Simulation summary

[r2SCANh] InAlSiO₄ [No. 14]: calculated smallest direct gap = 3.46 eV, D_calc = 3.69 g/cm³
[HSE06] Sr₂NbO₃N [No. 9]: calculated smallest direct gap = 3.03 eV